Calculations on Ta substituting for Ti at the cation-centred (111) coherent twin boundary in TiN (Fm-3m) with RPBE on r2SCAN geometries (remark: not checked against measurements) yield an E_seg at the site nearest the fault plane, negative for binding of -0.470 eV.

With r2SCAN, we obtain for In on Al's site at the I1 stacking fault on (0001) in AlN (P63mc) (charge 0) (remark: not checked against measurements) an E_seg at the site nearest the fault plane, negative for binding of -0.084 eV, a minimum segregation energy among sites near the fault, negative if attractive of -0.101 eV and a change in fault energy per 1% of sites, estimated for a dilute random solid solution of -1.3 mJ/m².